trigonal TaNI in No. 156 by PBE+D3(BJ) → density of states within about 0.4 eV of the Fermi level 0.493 states/eV per atom